- the reaction Co(EtCp)2* → Co(cyclo[C(CHCH3)CHCHCHCH])(EtCp)* + H* on Si-terminated CoSi2(111) precovered with 16.1 Si per nm², 1.49 nm² cell: harmonic transition-state theory on rev-vdW-DF2 (remark: this method missed its lab check on clean surfaces' barriers; may be too fast, as any rise to the separated fragments isn't counted) log10 kf(200 °C) in s⁻¹ 1.1, log10 kf(300 °C) in s⁻¹ 3.2, log10 kf(400 °C) in s⁻¹ 4.7, log10 of the fraction of gas-phase collisions with the surface that lead to reaction at 300 °C -2.0
- ZrSiO4 in I41/amd, Ce on Si's site: DD-RSH-CAM (remark: less sure for a partly filled d or f shell; a charge may not be stable; not checked against measurements) (0/+1) thermodynamic transition level above the valence band edge 2.22 eV, donor ionization energy (0/+1) 5.78 eV, acceptor ionization energy (-1/0) 5.52 eV, (-1/0) thermodynamic transition level below the conduction band edge 2.48 eV
- the reaction Ta(CH3)3Cl2* → Ta(CH3)3Cl* + Cl* on Al-terminated Al3Ta(110) precovered with 7.2 Cl per nm², 1.4 nm² cell: optB88-vdW//rev-vdW-DF2 (remark: the same calculation in rev-vdW-DF2 missed its lab check on clean surfaces' barriers; the layer has a lower arrangement that the search missed; the barrier may be far too high, as the path may not begin at the reactant's lowest pose; the surface itself rearranges; counts from the reactant's rearranged layer; may include a further rebuilding of the surface; only an estimate, as no saddle converged) Ea,app (from the gas-phase reactant) 0.91 eV
- amorphous Ga-Zn oxide (Ga:Zn = 1:1), O atom (bonded to 2 Ga and 1 Zn; 4.00 Å from the defect) at interstitial H (charge -1; as H on metal; nearest metals Ga at 1.5 Å, Zn at 2.1 Å, Ga at 2.7 Å, Zn at 2.9 Å and Ga at 3.1 Å): LAK on r²SCAN geometries (remark: such values missed their lab check; a learned potential made the glass; usually not the lowest form at this charge; includes a lasting rearrangement of the glass) nuclear quadrupole coupling constant C_Q of ¹⁷O 5.10 MHz